Formula	Space group	Theory	Spontaneous magnetization [T]	DOS spin polarization at E_F [%]
Zr5Cu4Zn	P4/mmm, no. 123	DFT (r2SCAN)	0.19	-3